Computed values

N12 gives Sr2SiO4 [I4/mmm] an electron effective mass of 0.55 electron masses. r²SCAN+D3(BJ)-ATM gives KLuO2 [P63/mmc] (remark: doubtful) an electron effective mass of 0.42 electron masses. r²SCAN gives Au8Cs2Rb2As3P [C222] (remark: doubtful) an electron effective mass of 0.30 electron masses. HSE predicts that HgBe2CdTe4 [I-4] (remark: doubtful) has an electron effective mass of 0.19 electron masses. r²SCAN predicts that Mg6SSe5 [C2/m] (remark: doubtful) has an electron effective mass of 0.31 electron masses. r²SCAN predicts that NaAgCd2In2S6 [Pm] has an electron effective mass of 0.18 electron masses. HISS predicts that FrAgSnCl6 [P312] has an electron effective mass of 0.83 electron masses. LDA predicts that palmierite-type V2Sr3O8 has an electron effective mass of 1.80 electron masses. GGA-PBEsol predicts that Zn2HgMgS4 [Cm] has an electron effective mass of 0.15 electron masses. LDA gives a sheet of InSbSSe2 [P3m1] (1 layer) an electron effective mass of 0.16 electron masses. rMS-RPBEl predicts that PtNaCsAs2 [Cmcm] (remark: doubtful) has an electron effective mass of 0.29 electron masses. LDA gives LaTeO4F [C2/m] an electron effective mass of 0.85 electron masses. rVV10 gives an isolated sheet of BiSF [Pnma] (3 layers thick) an electron effective mass of 0.36 electron masses. GGA-PBEsol predicts that ZnNa2PH [P21/m] has an electron effective mass of 0.55 electron masses. HSE12+SOC predicts that a sheet of SbSeCl [R-3m] (2 layers) has an electron effective mass of 0.22 electron masses. optPBE-vdW predicts that CsCaSbCl6 [P312] has an electron effective mass of 1.24 electron masses.